Computed values

Within DFT-r2SCAN, anti-Ruddlesden-Popper Sr₄Sb₂O in I4/mmm is found to have a high-frequency dielectric constant of 7.19.

Within DFT-r2SCAN, Zr(OH)₂F₂·5H₂O in P2/c is found to have a high-frequency dielectric constant of 2.41.

Na6H(CN2)2F in P-3m1 was studied in DFT-HSE06, where its high-frequency dielectric constant equals 2.52, its wavenumber of the lowest optical phonon at the Γ point equals -86 cm^-1 and its highest Γ-point phonon frequency including LO–TO splitting equals 2142 cm^-1.

Within DFT-r2SCAN, Pb2GaF7 in Fm-3m is found to have a high-frequency dielectric constant of 5.19, a wavenumber of the lowest optical phonon at the Γ point of -200 cm^-1 and a highest Γ-point phonon frequency including LO–TO splitting of 618 cm^-1.

Within DFT-r2SCAN, Ga₂Sr₃N₄ in Pnna is found to have a high-frequency dielectric constant of 5.54, a wavenumber of the lowest optical phonon at the Γ point of 35 cm^-1, a highest Γ-point phonon frequency including LO–TO splitting of 647 cm^-1 and an average frequency ω_avg of the polar lattice vibrations of 67 cm^-1.

ZnTb₂BaO₅ in Pnma was studied in DFT-r2SCAN, where its high-frequency dielectric constant equals 4.25, its wavenumber of the lowest optical phonon at the Γ point equals 54 cm^-1, its highest Γ-point phonon frequency including LO–TO splitting equals 601 cm^-1 and its average frequency ω_avg of the polar lattice vibrations equals 153 cm^-1.

GaCs₂F₅ in P4/mmm was studied in DFT-r2SCAN, where its high-frequency dielectric constant equals 2.04, its wavenumber of the lowest optical phonon at the Γ point equals 55 cm^-1 and its highest Γ-point phonon frequency including LO–TO splitting equals 541 cm^-1.

YBr₃Cl₂O₄ in C2/m was studied in DFT-r2SCAN, where its high-frequency dielectric constant equals 3.46.

Within DFT-r2SCAN, TaO₄Cl in Cc is found to have a high-frequency dielectric constant of 4.31.

Within DFT-r2SCAN, cesium hexafluorotantalate(V) in Cmmm is found to have a high-frequency dielectric constant of 2.07, a wavenumber of the lowest optical phonon at the Γ point of -34 cm^-1 and a highest Γ-point phonon frequency including LO–TO splitting of 691 cm^-1.

Within DFT-r2SCAN, LiInW2O8 in C2/c is found to have a high-frequency dielectric constant of 4.36, a wavenumber of the lowest optical phonon at the Γ point of 72 cm^-1, a highest Γ-point phonon frequency including LO–TO splitting of 930 cm^-1 and an average frequency ω_avg of the polar lattice vibrations of 241 cm^-1.

Within DFT-r2SCAN, Mg₂Pb₂Ag₃F₁₁ in P1̄ is found to have a high-frequency dielectric constant of 3.19, a wavenumber of the lowest optical phonon at the Γ point of 30 cm^-1, a highest Γ-point phonon frequency including LO–TO splitting of 537 cm^-1 and a 1/ε∞ − 1/ε_0 of 0.272.